Simulation summary

[r2SCAN] Cs1 F6 Rb1 Zr1 (P-3m1), +1.5% uniaxial strain along [1-100]: calculated direct band gap = 7.559 eV